harmonic transition-state theory on RPBE//rev-vdW-DF2 predicts that the reaction AlClF* → AlCl* + F* on Al-terminated Ni2Al3(10-11) has a 200 °C forward rate constant, log10(k/s⁻¹) of 9.5, a 300 °C forward rate constant, log10(k/s⁻¹) of 10.1, a 400 °C forward rate constant, log10(k/s⁻¹) of 10.5 and a log₁₀(k_−1/s⁻¹), reverse step, per site with θ = 1 for each reacting adsorbate, T = 300 °C of 6.0.
LAK on r²SCAN geometries gives an O atom (bonded to 1 In and 2 Zn; 2.73 Å from the defect) at interstitial H (charge -1; as a hydroxyl; nearest metals Zn at 2.5 Å, Zn at 2.5 Å, Zn at 2.5 Å, Zn at 2.8 Å and Ga at 3.2 Å) in non-crystalline In–Ga–Zn oxide with [In]:[Ga]:[Zn] = 1:1:4 (remark: such values missed their lab check; a learned potential made the glass; it may ionize in a larger cell; metals trap two of the electrons, and in HSE06 such forms are almost never as stable as charge +1) a ¹⁷O QCC (C_Q) of 3.54 MHz.
r2SCAN predicts that GeTe in R3m (polar rhombohedral phase, tension in the [2$\bar{1}$$\bar{1}$3] direction, other stresses zero) (remark: not checked against measurements; the functionals may not fail in the same way) has an ε$_{eng}$ at peak tensile stress of 11.2 %.
rev-vdW-DF2 predicts that the reaction RuCp2* → Ru(Cp)* + (Cp)* on Ru(0001) precovered with 7.5 CO per nm² (cell cross-section 1.59 nm^2) (remark: this method missed its lab check on clean surfaces' barriers; DFT didn't follow the whole path) has a forward barrier E$_{a}$,fwd, referenced to the adsorbed reactant of 1.19 eV.
PBEsol predicts that the band of the Sn-O stretch of OH bonded to Hf and Sn (one mode per cell) at the reacting site after the step Sn-O-H* + HfCl4 → Sn-O-HfCl3* + HCl (earlier: SnCl4 binds at O-H and loses Cl as HCl, then H2O replaces the grafted group's Cl with OH, releasing HCl (three times)) on hydroxylated α-cristobalite SiO$_{2}$(101) (single silanols, 4.9 OH/nm²) (supercell cross-section 1.6 nm²) (remark: not checked against measurements; the product may have lower forms; less sure, as it couples to atoms that were held) has an infrared intensity per cell for polarization perpendicular to the surface of 0.0 km/mol.
G0W0@ωB97X-D3(BJ)//ωB97X-D3(BJ) gives gaseous LaH(tBu)2 (name: bis(tert-butyl)hydridolanthanum) (remark: not checked against measurements) an ionisation energy of occupied level 13, counted from the highest, degenerate levels grouped of 25.0 eV and an ionisation energy of occupied level 14, counted from the highest, degenerate levels grouped of 25.5 eV.
r²SCAN+rVV10 on rev-vdW-DF2 geometries predicts that an ordered monolayer of the thiol C11H24OS (R-SH → RS* + ½ H2, R = 11-hydroxyundecyl) on (111) face of bare nickel (areal density 5.5 nm⁻², 2-molecule supercell) (remark: not checked against measurements) has a ΔE$_{rxn}$ per molecule (vs uncoated surface + gas, negative if favourable) of -2.78 eV and a φ (uncoated substrate) of 5.02 eV.
RPBE//rev-vdW-DF2 gives the decomposition of surface-bound CHCHCCHO to surface-bound CHCHCCH and oxygen adatom on Ir(100) (remark: the barrier may be too low, as DFT didn't follow the whole path) a forward barrier E$_{a}$,fwd, referenced to the adsorbed reactant of 1.09 eV.
transition-state theory on ωB97M-V//r²SCAN+rVV10 gives the ligand transfer F* + NbCl5 → Cl* + NbFCl4, which hands Cl to a top La atom (originally bonded to 9 F) on LaF3(0001) (1.33 nm² cell) (remark: r2SCAN+rVV10 missed its lab check on barriers; a higher saddle may lie on the way; a lower path may exist; the products lie above the transition state) a log10 of the unimolecular rate constant in s⁻¹ at 150 °C, adsorbed state to transition state of 1.4, a log10 of the unimolecular rate constant in s⁻¹ at 250 °C, adsorbed state to transition state of 3.4 and a log10 of the unimolecular rate constant in s⁻¹ at 350 °C, adsorbed state to transition state of 4.7.
PBE0-D3(BJ)//ωB97X-D3(BJ) gives the gas-phase reaction Al(CH3CH(CH3)O)(CH3)2 + Si(OH)3(Si(OH)3) → Al(CH3CH(CH3)O)(Si(OH)3)(CH3) + Si(OH)3(CH3) (second reactant: a molecular model of an oxygen vacancy, which is an Si-Si bond; surface modeled: silica) (remark: not checked against measurements; another of the model's groups binds in the highest saddle, which may lie too low; a lower saddle may exist) a ΔH$_{TS}$ (298 K, singlet, step 2 of 2, vs. separated reactants) of -33.0 kJ mol⁻¹.
r²SCAN+rVV10//rev-vdW-DF2 gives the reaction Al(C2H5)(acac)* → Al(acac)* + C2H5* on Al-terminated NiAl(100) (acac: acetylacetonate) (remark: this method puts whole depositions too far uphill) a ΔE of reaction with adsorbates at infinite separation of 0.59 eV.
r2SCAN predicts that an O atom (bonded to 2 In and 2 Ga; 2.98 Å from the defect) at an O vacancy holding one H (charge -1; as H on metal; the missing O was bonded to 1 In, 1 Ga and 1 Zn; nearest metals Zn at 1.7 Å, Ga at 1.9 Å, In at 2.6 Å, Ga at 3.0 Å and Ga at 3.4 Å) in non-crystalline In–Ga–Zn oxide with [In]:[Ga]:[Zn] = 1:2:1 (remark: such values missed their lab check; a learned potential made the glass; it may ionize in a larger cell; metals trap two of the electrons, and in HSE06 such forms are almost never as stable as charge +1; the sign means little, as η is near 1) has a ¹⁷O QCC (C_Q) of 2.17 MHz and an electric field gradient asymmetry parameter of 0.93.
HSE06-D3//r²SCAN+rVV10 predicts that CO adsorbed on hydroxylated tetragonal SrTiO3(001), SrO-ended, with 3.3 OH that bridge two Sr and 3.3 lattice OH per nm² (coverage 0.83 per nm², intact) (remark: not checked against measurements; the real surface's reconstruction is left out; the surface is metastable, as it has a lower form; a bond of the surface opens) has an adsorption energy (negative if bound) of -0.28 eV.
r²SCAN on PBEsol geometries gives amorphous Mo45Si30C25 (melt-quenched) (remark: some light atoms bonded to each other; a learned potential made the glass) an electronic density of states at the Fermi energy of 0.44 states/(eV atom).
harmonic transition-state theory on optB88-vdW//rev-vdW-DF2 predicts that the reaction MoH2Cp2* → MoH2(cyclo[CCHCHCHCH])(Cp)* + H* on Si-terminated tetragonal MoSi2(112) precovered with 6.1 Cl per nm² (cell cross-section 1.65 nm^2) (remark: the same calculation in rev-vdW-DF2 missed its lab check on clean surfaces' barriers; the surface itself rearranges; the layer rearranges into a higher form than its reference, and a lower one may exist; the search may have missed a lower arrangement of the layer; may include a further rebuilding of the surface; may be too fast, as any rise to the separated fragments isn't counted) has a log10 of the reactive sticking probability at 300 °C, assuming no blocking by the layer of -11.5.
r2SCAN gives N diffusion along the Σ5 (310)[001] symmetric tilt grain boundary in fcc Cu (remark: this method missed its lab check) an energy of substitutional N relative to the lowest-energy N configuration there of 0.91 eV and an energy of interstitial N above the most favourable N configuration there of 0.00 eV.
ωB97M-V/SMD//B3LYP-D4 gives the aqueous oxidation of the Si-H bond of SiF3-H by peracetic acid with HF (stepwise oxidation mechanism, with 3 additional explicit waters, etchant as a preformed complex at 1 M) (remark: this method missed its lab check) a free energy of activation ΔG$_{act}$ (25 °C, max. rise from reactants or any prior minimum, even off-path) of 74.8 kJ mol⁻¹ and a log10(k$_{Eyring}$/s⁻¹) per bond at 25 °C with 1 mol/L pre-associated etchant of -0.3.
r²SCAN on r²SCAN+rVV10 geometries predicts that reacted HF (split into F (on La) and H (on O)) on clean hexagonal La$_{2}$O$_{3}$(0001) (0.83 nm⁻² coverage) (remark: other products may be lower) has a vacuum-level shift upon adsorption (vs. the adsorbate-free surface) of -0.05 eV.
RPBE//r²SCAN+rVV10 gives the etch step (*NH)2(*O)Si(OH) + HF(g) + H2O(g) → (*NH)(*O)SiF(OH) + *NH2 + H2O(g) (HF breaking the Si-N back bond, with H2O as the proton's relay) on a-Si$_{2}$N$_{2}$O slab carrying 1.7 NH$_{2}$, 3.4 OH and 3.4 NH per nm² of surface (Si center, neighbors before reaction O (1.62 Å), O (1.66 Å), N (1.70 Å) and N (1.73 Å), scission of the 1.73 Å bond, 1.18 nm² cell) (remark: not checked against measurements; one patch of a glass that a learned potential made; one site of one small amorphous model; the surface is metastable, as it has a lower form) an energy change on co-adsorbing the two unreacted molecules (negative means bound) of -0.85 eV.
r²SCAN on HSE06 geometries gives Be substituting for Si in 4H-SiC (4H polytype, charge -1, spin 1/2, on the hexagonal site of Si, about Cs symmetry, nucleus: Be with 3 C at 1.82 to 1.83 Å, part of the defect, 2.29 Å from the atom with the most spin) a ⁹Be Fermi contact parameter of 3.35 MHz, a ⁹Be dipolar HFC constant A$_{dip}$ (A∥ = A$_{iso}$ + 2A_dip) of -1.30 MHz, a ⁹Be nuclear quadrupolar coupling constant C$_{Q}$ of 1.63 MHz and a Voronoi atomic spin population ρ of 0.047 electrons.
r²SCAN with half a core hole gives an O atom (neighbours Ga at 1.81 Å (which has 4 O), Ga at 1.85 Å (4 O), In at 2.08 Å (5 O)) in low-density amorphous InGaZnO$_{4}$ (5.24 g/cm³) (quenched sample no. 5, free of defects, convolved with a 1 eV broadening function, energies calibrated on the observed peak of ZnO) (remark: not checked against measurements; a learned potential made the glass) a cross section at the 1st of 3 maxima in the O K-edge NEXAFS spectrum of 1.19 Mb, a peak absorption cross section at the oxygen K edge (2nd peak out of 3) of 1.34 Mb and an O K-edge absorption cross section at the 3rd of 3 peaks of 0.52 Mb.
ωB97M-V/C-PCM//B3LYP-D4 gives the aqueous cleavage of the Si-Si bond of SiH2-Si on an edge of a ten-atom cage cut from silicon and capped with H, as on a (100) face (a cluster model of silicon) by HF with H3O⁺ (3 further explicit waters, etchant at 1 mol/L, its parts already together, an alternative to the lowest path found, associative path) (remark: this method missed its lab check) a largest free energy barrier at 25 °C measured from the reactants or any preceding minimum of 172.0 kJ mol⁻¹.
r²SCAN+rVV10 predicts that interstitial Cr in rock-salt PbSe in Fm$\bar{3}$m has a Bader charge on Cr for defect charge state q = +2 of 1.00 e and a Bader charge on Cr for defect charge state q = +1 of 0.85 e.
r²SCAN with HSE06 band edges predicts that Re substituting for Nb in B-Nb$_{2}$O$_{5}$ has a zero-phonon line for hole capture in charge state +1 of 2.65 eV, a relaxation energy for hole capture in charge state +1 of 0.78 eV, an average vibrational quantum for hole capture by a center of charge +1 of 82 meV, a Huang–Rhys factor (lower bound) for hole capture in the +1 charge state of 9.4, a ΔE$_{b}$ (classical, nonradiative hole capture, q = +1) of 1.13 eV and a PL FWHM (300 K, hole capture, initial charge +1) of 0.62 eV.
r2SCAN predicts that a complex of C substituting for S and a W vacancy in 2H-WS$_{2}$ in P6$_{3}$/mmc (2H polytype, at the measured lattice, charge 0, C1 symmetry, local vibrational mode: the highest of 6) has a ¹²C→¹³C isotope shift of the harmonic frequency for the defect's C atom of -27.6 1/cm.
HSE06 predicts that H_i near the HfO$_{2}$/GaAs(110) interface (6.2 Å into the GaAs from interface 2, the lower (110) face of GaAs against HfO2, bonded to 1 As + 1 Ga at charge +1, bonded to 1 Ga at charge -1) (remark: one site in one model; one charge is only metastable; its depth differs with its charge; this method missed its lab check) has a +1/0 CTL relative to the GaAs VBM of 1.26 eV, a CTL (+1/0) depth below the GaAs CBM of -0.01 eV, a (+1/0) charge transition level above the VBM of amorphous HfO$_{2}$ of 4.44 eV and a CTL (+1/0) depth below the a-HfO$_{2}$ CBM of 1.11 eV.
r²SCAN+rVV10 gives zinc blende BeO with Mg on 33.3% of the cation sites (stress-free, one quasi-random Be32Mg16O48 cell) a Bader charge of Be (average) of 1.76 e, a Bader charge of Mg (average) of 1.72 e and a Bader charge of O (average) of -1.75 e.
TASK gives an O vacancy with added H near the interface of Al2O3 on As-terminated In0.5Ga0.5As(001) (2.8 Å into the amorphous Al2O3 from interface 1, the upper As-terminated (001) face of In0.5Ga0.5As against Al2O3) (remark: one site in one model; a metastable level in HSE06; includes a wider rearrangement of the stack; the same calculation in HSE06 missed its lab check) a 0/-1 CTL relative to the In$_{0.5}$Ga$_{0.5}$As VBM of 0.04 eV.
PBEsol predicts that rutile TiO$_{2}$ with 1 Ti replaced by In and 1 by V in a supercell of 16 formula units (lowest-energy configuration in the search, zero-stress geometry, symmetry Cm) (remark: not checked against measurements) has a frequency of the lowest optical mode at Γ in the 48-atom cell without LO-TO splitting of 63 1/cm and a maximum optical phonon frequency at Γ (48-atom cell, LO–TO splitting neglected) of 831 1/cm.
r²SCAN+rVV10//rev-vdW-DF2 predicts that the bond scission step RhCl₃* → RhCl₂* + Cl* on the Al/Rh-terminated (110) facet of RhAl at an initial coverage of 11.9 H* per nm² (periodic surface cell of 1.01 square nanometres) (remark: the same calculation in rev-vdW-DF2 missed its lab check on clean surfaces' barriers; any barrier to entering the layer is left out) has an apparent activation barrier, referenced to the gas-phase reactant of -4.20 eV.
HSE06 on r²SCAN geometries gives an O atom (bonded to 2 In and 2 Ga; 2.71 Å from the defect) at interstitial H (charge -1; as H on metal; nearest metals Ga at 1.6 Å, In at 2.3 Å, In at 3.0 Å, Ga at 3.4 Å and In at 3.5 Å) in amorphous In-Ga oxide (In:Ga = 3:1) (remark: such values missed their lab check; a learned potential made the glass; usually not the lowest form at this charge; includes a lasting rearrangement of the glass; the sign means little, as η is near 1) a ¹⁷O QCC (C_Q) of -2.53 MHz.
RPBE//r²SCAN+rVV10 gives the reaction AlMe2(OiPr) → AlMe(OiPr)* + Me* (dissociative adsorption) on bare anatase TiO2(101) (1.16 nm² cell) (remark: not checked against measurements) an E$_{ads}$ before reaction (negative = bound) of -0.75 eV, a final-state energy referenced to the separated reactants of -0.76 eV and a reaction energy referenced to the separated reactants, for the most favourable site found of -0.72 eV.